First-principles data

revPBE gives Si-site Ge in fluorite-type CoSi2 (25% Ge) a density of states N(E) averaged over approximately EF ± 0.4 eV of 0.380 states/eV per atom. WC predicts that a neutral N vacancy in NaLiBa6N2 (P-6m2) (30-atom cell) has a density of states N(E) averaged over approximately EF ± 0.4 eV of 0.786 states/eV per atom. DFT-r2SCAN predicts that Ta-site Mo in TiTaAl6 (Cmmm) (1 in 4) has a density of states N(E) averaged over approximately EF ± 0.4 eV of 0.282 states/eV per atom. revTPSS predicts that Hf3C2N (I4/mmm) has a density of states N(E) averaged over approximately EF ± 0.4 eV of 0.198 states/eV per atom. DFT-PBEsol gives ZrTiHf2C2N2 (P4/mmm) a density of states N(E) averaged over approximately EF ± 0.4 eV of 0.259 states/eV per atom. DFT-PBEsol gives Si4GeC3 (Cmm2) (under -3% of biaxial strain in the (110) plane (on the ordered crystal's own axes)) (remark: doubtful) a density of states N(E) averaged over approximately EF ± 0.4 eV of 0.133 states/eV per atom. DFT-r2SCAN gives Pt-site Ir in CoPtNi (P3m1) (1 in 9) a density of states N(E) averaged over approximately EF ± 0.4 eV of 0.992 states/eV per atom, a spin polarization P close to the Fermi level of -66.72 %, a net spin magnetisation per cell of 27.13 Bohr magnetons and a maximum spin magnetic moment on a single atom of 2.114 Bohr magnetons. PW91 gives a neutral Ta vacancy defect in TaNbRu6 (C2/m) (32-atom cell) a density of states N(E) averaged over approximately EF ± 0.4 eV of 1.146 states/eV per atom. DFT-PBE predicts that Ni substituting for Co in Ir2CoAl (P-3m1) (1 in 8) has a density of states N(E) averaged over approximately EF ± 0.4 eV of 0.850 states/eV per atom, a spin polarization P close to the Fermi level of -0.01 %, a net spin magnetisation per cell of 0.798 Bohr magnetons and a maximum spin magnetic moment on a single atom of 1.771 Bohr magnetons. DFT-PBE gives Hf substituting for Zr in Zr2CN (R-3m) (1 in 14) a density of states N(E) averaged over approximately EF ± 0.4 eV of 0.254 states/eV per atom. DFT-PBE predicts that EuLuHgCd (I-4m2) (remark: doubtful) has a density of states N(E) averaged over approximately EF ± 0.4 eV of 1.513 states/eV per atom and a spin polarization P close to the Fermi level of 55.69 %. DFT-PBE gives Zn substituting for Al in Ti2NbRu4Al (R-3m) (1 in 4) a density of states N(E) averaged over approximately EF ± 0.4 eV of 0.255 states/eV per atom. DFT-PBEsol gives Pt-site Ag in NiAs-type PtSn (6.25% Ag) a density of states N(E) averaged over approximately EF ± 0.4 eV of 0.394 states/eV per atom. DFT-PBE gives a neutral Y vacancy defect in YSc2N3 (P-3m1) (24-atom cell) a density of states N(E) averaged over approximately EF ± 0.4 eV of 0.352 states/eV per atom. DFT-PBEsol predicts that LiTi2S4 (Fd-3m) (remark: doubtful) has a density of states N(E) averaged over approximately EF ± 0.4 eV of 0.482 states/eV per atom and a maximum spin magnetic moment on a single atom of 0.000 Bohr magnetons. DFT-PBEsol predicts that Mo-site Bi in Ti3MoCN3 (Amm2) (1 in 4) has a density of states N(E) averaged over approximately EF ± 0.4 eV of 0.344 states/eV per atom.